DFT results

Calculations on ReHo6O12 (space group No. 148) with r2SCAN yield a formation enthalpy of -3.5 eV per atom.